Simulation summary

At the r2SCAN+rVV10 level, fluorinated bixbyite Y2O3(111), with 3.1 bridging F per nm², after adsorbing 3.1 HF per nm² (1.94 nm² cell) (remark: a rebuilt layer, which a real surface needn't reach) shows a mean Bader charge (added H bonded to 1 O) of 0.55 e and a mean H-O bond length (added H bonded to 1 O) of 0.960 Å.